Calculated properties

Compound & Space group & System & Theory & Remark & Interatomic distance r(Ce–O) to the 5th closest O atom [angstrom] & k$_{stretch}$(Ce–O) for the 5th nearest O [eV/Å²] \\
\hline
GaInZnO$_{4}$ & No. 160 & substitutional cerium on the zinc site ($\mathrm{Ce_{Zn}}$), ordered model, charge +2 & PBEsol & its small supercell probably lowers the symmetry & 2.43 & 2.7 \\